Computed values

Crystal; Space group; Case; Theory; Remark; Result
orthorhombic AlCr2VB4; Pmmm, #47; -; BLYP; -; density of states within about 0.4 eV of the Fermi level 0.411 states/eV per atom
InGaS2Se; Cm; As substituting for S (next to 1 Ga and 2 In), 1 in 12; r2SCAN+SOC; doubtful: it includes the strain energy of another functional's geometry; substitution energy 1.56 eV
Hf2TiGeO8; P2/m; neutral F interstitial, 24-atom cell; r²SCAN; -; largest shift of a host atom 0.347 Å
tetragonal GaPd2LaGe; P4/nmm, #129; (100) facet, 8.6 Å thick film; PET-OMat-S (machine-learned potential); -; surface energy 0.96 J/m2
hexagonal W3Se2Te4; P-6m2, #187; Te-site P (site 1 of 2), 1 of 16 replaced; rVV10; doubtful; "net spin moment of the cell 0.108 μB; largest spin moment on one atom 0.015 μB"
monoclinic MoW7N8; P2, #3; neutral vacancy on the W sublattice (site 3 of 4), 32-atom supercell, referenced to the pure elements; r²SCAN; -; formation energy -2.71 eV
Ti3Al; P63/mmc; Ag substituting for Ti, 1 in 18; r²SCAN; -; substitution energy 0.89 eV
Sr2CuGe2O7; P-421m; -; SOGGA; -; largest spin moment on one atom 0.618 μB